First-principles data

| Compound | Space group | System | Theory | Calculated minimum vertical band gap [eV] |
|---|---|---|---|---|
| PbHgZnSe3 | P3m1 | - | B3LYP | 1.797 |
| Lu2SeO5 | Aem2 | on the lattice of Bi2SeO5 | r2SCANh | 5.313 |
| RbVN2 | Fd-3m | - | HSE06 | 1.324 |
| Al2Ga3N3As2 | C2 | +3% biaxial strain in the (001) plane, other dimensions held | GLLB-SC | 1.624 |